- HfO2 (space group Pca21), Si on Hf's site next to a vacancy of O, charge +2, at a 3-fold site of O, C1 symmetry: r2SCAN meta-GGA (remark: the structure may be metastable in r2SCAN) interatomic distance d_Si–O from the defect Si, averaged over 4 adjacent O atoms 1.683 Å, net integrated spin magnetization 0 μB
- hexagonal La₂O₃ (space group P-3m1), Si_La–Zr_La complex, charge +2, C1 but nearly Cs symmetry: HSE06 at r2SCAN's lattice interatomic distance d_Si–O from the defect Si, averaged over 4 adjacent O atoms 1.655 Å